First-principles data

compound & symmetry & system & method & result \\
\hline
BaYIn2 & P4/mmm & (110) surface, 5.5 Å film & PBEsol & surface energy 0.73 J/m² \\
Mg2CoBr6 & P-31m & sheet, 1 layer & vdW-DF2 & magnetic moment 0.33 μB per atom \\